{"formula": "free-standing Hf0.5Zr0.5O2 slab (parent phase: polar orthorhombic Pca21, orientation: (001), cation layers: 3)", "case": "polar axis c, Hf and Zr in alternate planes, 1×2 cell, with 1 × (O²⁻ added on the positive face and O²⁻ taken off on the negative face) per 53 Å² cell", "xc": "LDA on r2SCAN+rVV10 geometries", "remark": "not checked against measurements", "polymorph energy of the bulk from which the slab was cut, measured from the monoclinic (P21/c) bulk [meV per cation]": 43.9}